Task: estimate the MS-B86bl result for selenium-site sulfur in rock salt magnesium selenide (No. 225) (sublattice concentration 1/27) (remark: doubtful: it includes the strain energy of another functional's geometry).
Answer: substitution energy E_sub -0.3 eV

Task: estimate the TM result for zirconium-site hafnium (site 3 of 3) in Zr5ScN6 (No. 12) (sublattice concentration 1/15) (remark: doubtful: it includes the strain energy of another functional's geometry).
Answer: substitution energy E_sub -0.1 eV

Task: estimate the SevenNet-l3i5 (machine-learned potential) result for tellurium-site phosphorus in Cd2Mg2S3Te (No. 156) (sublattice concentration 1/4).
Answer: substitution energy E_sub 0.9 eV

Task: estimate the hybrid DFT (HSE06) result for In substituting for Ga (site 4 of 6) in Ga2PSb (P1) (1 in 12) (remark: doubtful: it includes the strain energy of another functional's geometry).
Answer: substitution energy E_sub 0.3 eV